Calculated properties

At the SevenNet-l3i5+D3(BJ) (machine-learned potential) level, tetragonal NaInSiO4 [I-4, no. 82] shows a C44 of 27.54 GPa, a VRH Poisson's ratio of 0.330, a polycrystalline longitudinal sound velocity of 4.494 km/s, an isotropic aggregate V_S of 2.266 km/s and a Debye temperature from elastic constants of 305.3 K.